DFT results

Task: estimate the r²SCAN result for ZrPdCuIn in F-43m.
Answer: density of electronic states at ε$_{F}$ 0.37 per eV per atom